First-principles data

1. Mg0.6Hf0.4O1.4/4H-SiC stack: r2SCAN (remark: a learned potential made the glass) volumetric mass density of the gate dielectric 6.130 g cm⁻³, optical permittivity of the dielectric 3.437
2. Ga0.9Ti0.1O1.55/GaN stack: r2SCAN (remark: a learned potential made the glass) volumetric mass density of the gate dielectric 4.865 g cm⁻³, optical permittivity of the dielectric 3.555
3. Sm0.6Hf0.4O1.7/4H-SiC stack: r2SCAN (remark: a learned potential made the glass) volumetric mass density of the gate dielectric 7.897 g cm⁻³, optical permittivity of the dielectric 4.033
4. La0.7Al0.3O1.5/InSb stack: r2SCAN (remark: a learned potential made the glass; this method failed its lab check) volumetric mass density of the gate dielectric 5.406 g cm⁻³, optical permittivity of the dielectric 3.782
5. amorphous MgSrO2 on 4H-SiC: r2SCAN (remark: a learned potential made the glass) volumetric mass density of the gate dielectric 3.736 g cm⁻³, optical permittivity of the dielectric 3.114
6. Lu0.6Ta0.4O1.16N0.5/GaN stack: r2SCAN (remark: a learned potential made the glass) volumetric mass density of the gate dielectric 9.192 g cm⁻³, optical permittivity of the dielectric 4.696
7. Y0.8Ta0.2O1.7/Si3Ge stack: r2SCAN (remark: a learned potential made the glass; this method failed its lab check) volumetric mass density of the gate dielectric 5.761 g cm⁻³, optical permittivity of the dielectric 3.906
8. Zr0.9Al0.1O1.95/3C-SiC stack: r2SCAN (remark: a learned potential made the glass; this method failed its lab check) volumetric mass density of the gate dielectric 5.057 g cm⁻³, optical permittivity of the dielectric 4.309